Calculated properties

reaction Si2H6* → 2 SiH3* on Si-terminated NiSi2(111) precovered with 3.3 acac per nm², 1.54 nm² cell, acac: acetylacetonate by harmonic transition-state theory on optB88-vdW//rev-vdW-DF2 (remark: the same calculation in rev-vdW-DF2 missed its lab check on clean surfaces' barriers) → log10(k_1/s⁻¹), forward step, T = 200 °C -4.0, log10(k_1/s⁻¹), forward step, T = 300 °C -1.5, log10(k_1/s⁻¹), forward step, T = 400 °C 0.3, log10 of the reverse rate constant in s⁻¹ at 300 °C, per site at unit coverages -4.7, log10 γ (reaction probability per gas-phase collision with the surface, no blocking by the layer, 300 °C) -12.7
surface reaction Al(acac)Cl(ads) → Al(acac)(ads) + Cl(ads) on CoAl(110) (Al/Co-terminated), acac: acetylacetonate by harmonic transition-state theory on RPBE//rev-vdW-DF2 (remark: the program warned about an electronic state) → log10(k_1/s⁻¹), forward step, T = 200 °C 13.0, log10(k_1/s⁻¹), forward step, T = 300 °C 13.1, log10(k_1/s⁻¹), forward step, T = 400 °C 13.1
chlorine-transfer step Cp2ScCl* + Al(CH3)2* → Cp2Sc* + Al(CH3)2Cl* on Al3Sc(111) with Al/Sc termination by harmonic transition-state theory on optB88-vdW//rev-vdW-DF2 (remark: the same calculation in rev-vdW-DF2 missed its lab check on barriers; the saddle is only one stage's, and another may be higher; DFT didn't follow the whole path) → log10 of the forward rate constant in s⁻¹ at 200 °C, per site at unit coverages 7.0, log10 of the forward rate constant in s⁻¹ at 300 °C, per site at unit coverages 7.9, log10 of the forward rate constant in s⁻¹ at 400 °C, per site at unit coverages 8.5, log10 of the reverse rate constant in s⁻¹ at 300 °C, per site at unit coverages 9.6
dissociation step *Ni(PF3)4 → *Ni(PF3)3 + *PF3 on the (110) facet of NiAl terminated by both Al and Ni by harmonic transition-state theory on RPBE//rev-vdW-DF2 (remark: the reactant is unbound in this method, so this means little) → log10(k_1/s⁻¹), forward step, T = 200 °C -1.8, log10(k_1/s⁻¹), forward step, T = 300 °C 0.9, log10(k_1/s⁻¹), forward step, T = 400 °C 2.9
reaction Mo((CH3)3CN)2(N(CH3)2)* → Mo((CH3)3CN)2* + N(CH3)2* on Mo(110) by harmonic transition-state theory on RPBE//rev-vdW-DF2 → log10(k_1/s⁻¹), forward step, T = 200 °C 8.8, log10(k_1/s⁻¹), forward step, T = 300 °C 9.6, log10(k_1/s⁻¹), forward step, T = 400 °C 10.1
reaction Ru(PhEt)(chd)* → Ru(cyclo[C(CHCH3)CHCHCHCHCH])(chd)* + H* on Ru(0001) precovered with 10.1 H per nm², 1.59 nm² cell, PhEt: ethylbenzene, chd: 1,3-cyclohexadiene by harmonic transition-state theory on r2SCAN+rVV10//rev-vdW-DF2 (remark: the same calculation in rev-vdW-DF2 missed its lab check on clean surfaces' barriers; the search may have missed a lower arrangement of the layer; may be too fast, as any rise to the separated fragments isn't counted) → log10(k_1/s⁻¹), forward step, T = 200 °C 10.7, log10(k_1/s⁻¹), forward step, T = 300 °C 11.1, log10(k_1/s⁻¹), forward step, T = 400 °C 11.4
reaction Rh(C2H4)(Cp)* → Rh(Cp)* + C2H4* on Rh(211) by harmonic transition-state theory on r2SCAN+rVV10//rev-vdW-DF2 (remark: the same calculation in rev-vdW-DF2 missed its lab check on barriers; the slab's lower magnetic state isn't used) → log10(k_1/s⁻¹), forward step, T = 200 °C 10.9, log10(k_1/s⁻¹), forward step, T = 300 °C 11.4, log10(k_1/s⁻¹), forward step, T = 400 °C 11.7, log10 of the reverse rate constant in s⁻¹ at 300 °C, per site at unit coverages 3.4
reaction Mo(NH2)Cp2* → MoCp2* + NH2* on Mo/N-terminated β-Mo2N(001) by harmonic transition-state theory on r2SCAN+rVV10//rev-vdW-DF2 (remark: the same calculation in rev-vdW-DF2 missed its lab check on barriers) → log10(k_1/s⁻¹), forward step, T = 200 °C 8.4, log10(k_1/s⁻¹), forward step, T = 300 °C 9.3, log10(k_1/s⁻¹), forward step, T = 400 °C 9.9, log10 of the reverse rate constant in s⁻¹ at 300 °C, per site at unit coverages 6.1
dissociation of adsorbed CHNH into HCN* and H* on Si-terminated C54 TiSi2(111) by harmonic transition-state theory on optB88-vdW//rev-vdW-DF2 (remark: the same calculation in rev-vdW-DF2 missed its lab check on barriers) → log10(k_1/s⁻¹), forward step, T = 200 °C 2.3, log10(k_1/s⁻¹), forward step, T = 300 °C 4.2, log10(k_1/s⁻¹), forward step, T = 400 °C 5.6, log10 of the reverse rate constant in s⁻¹ at 300 °C, per site at unit coverages 4.7
the reaction Si2H6* → SiH3SiH2* + H* on Si-terminated CoSi2(111) precovered with 3.6 CO per nm², 1.12 nm² cell by harmonic transition-state theory on rev-vdW-DF2 (remark: this method missed its lab check on clean surfaces' barriers) → log10(k_1/s⁻¹), forward step, T = 200 °C 6.3, log10(k_1/s⁻¹), forward step, T = 300 °C 7.2, log10(k_1/s⁻¹), forward step, T = 400 °C 7.8, log10 of the reverse rate constant in s⁻¹ at 300 °C, per site at unit coverages 3.5, log10 γ (reaction probability per gas-phase collision with the surface, no blocking by the layer, 300 °C) -4.9
CH3CH(CH2)CH3 transfer from Al(CH3CH(CH2)CH3)3F* to the Al-terminated Al3Ta(110) surface to give Al(CH3CH(CH2)CH3)2F* and CH3CH(CH2)CH3* by harmonic transition-state theory on r2SCAN+rVV10//rev-vdW-DF2 (remark: the same calculation in rev-vdW-DF2 missed its lab check on barriers; the barrier may be too low, as DFT didn't follow the whole path) → log10(k_1/s⁻¹), forward step, T = 200 °C 5.6, log10(k_1/s⁻¹), forward step, T = 300 °C 6.8, log10(k_1/s⁻¹), forward step, T = 400 °C 7.7, log10 of the reverse rate constant in s⁻¹ at 300 °C, per site at unit coverages 2.8
the reaction Ir(Cp)* + O* → Ir* + cyclo[CH(O)CHCHCHCH]* on Ir(211) by harmonic transition-state theory on optB88-vdW//rev-vdW-DF2 (remark: the same calculation in rev-vdW-DF2 missed its lab check on barriers; the saddle is only one stage's, and another may be higher; a much lower path may exist; DFT didn't follow the whole path) → log10 of the forward rate constant in s⁻¹ at 200 °C, per site at unit coverages -10.4, log10 of the forward rate constant in s⁻¹ at 300 °C, per site at unit coverages -6.3, log10 of the forward rate constant in s⁻¹ at 400 °C, per site at unit coverages -3.5, log10 of the reverse rate constant in s⁻¹ at 300 °C, per site at unit coverages 2.4
the reaction SiCl2SiCl3* → SiCl3* + SiCl2* on Si-terminated hexagonal MoSi2(10-11) by harmonic transition-state theory on rev-vdW-DF2 (remark: this method missed its lab check on barriers) → log10(k_1/s⁻¹), forward step, T = 200 °C 8.9, log10(k_1/s⁻¹), forward step, T = 300 °C 9.6, log10(k_1/s⁻¹), forward step, T = 400 °C 10.0, log10 of the reverse rate constant in s⁻¹ at 300 °C, per site at unit coverages 3.0
elementary step COH* → OH* + C* on Mo3Si(110) with Si termination by harmonic transition-state theory on RPBE//rev-vdW-DF2 → log10(k_1/s⁻¹), forward step, T = 200 °C 2.4, log10(k_1/s⁻¹), forward step, T = 300 °C 4.2, log10(k_1/s⁻¹), forward step, T = 400 °C 5.4, log10 of the reverse rate constant in s⁻¹ at 300 °C, per site at unit coverages 0.2
surface reaction IrI* → Ir* + I* on the Al/Ir-terminated IrAl(110) surface by harmonic transition-state theory on r2SCAN+rVV10//rev-vdW-DF2 (remark: the same calculation in rev-vdW-DF2 missed its lab check on barriers) → log10(k_1/s⁻¹), forward step, T = 200 °C 9.0, log10(k_1/s⁻¹), forward step, T = 300 °C 9.6, log10(k_1/s⁻¹), forward step, T = 400 °C 10.0, log10 of the reverse rate constant in s⁻¹ at 300 °C, per site at unit coverages 10.6
the reaction CH3C(CH3)NC(CH3)NC(CH2)CH2* → CH3C(CH2)NC(CH3)NC(CH2)CH2* + H* on Cu(111) by harmonic transition-state theory on r2SCAN+rVV10//rev-vdW-DF2 (remark: the same calculation in rev-vdW-DF2 missed its lab check on barriers) → log10(k_1/s⁻¹), forward step, T = 200 °C 7.6, log10(k_1/s⁻¹), forward step, T = 300 °C 8.4, log10(k_1/s⁻¹), forward step, T = 400 °C 8.9, log10 of the reverse rate constant in s⁻¹ at 300 °C, per site at unit coverages 6.9